[LAK + Landauer transport] Σ27 (552)[1-10] symmetric tilt grain boundary in bcc W (remark: the same calculation in r2SCAN missed its lab check): resistance–area product (RA) = 2.24 fΩ m², average probability of electron reflection = 61.7 %, area-normalised Landauer conductance, G/A = 0.2752 ×10¹⁵ S/m²
[LAK + Landauer transport] Σ65 (810)[001] symmetric tilt grain boundary in fcc Ir (remark: the same calculation in r2SCAN missed its lab check): resistance–area product (RA) = 0.433 fΩ m², average probability of electron reflection = 46.4 %, area-normalised Landauer conductance, G/A = 1.071 ×10¹⁵ S/m²
[PBEsol + Landauer transport] Σ97 (978)[11-2] symmetric tilt grain boundary in bcc Mo (remark: the same calculation in r2SCAN missed its lab check): resistance–area product (RA) = 0.751 fΩ m², average probability of electron reflection = 48.4 %, area-normalised Landauer conductance, G/A = 0.6451 ×10¹⁵ S/m²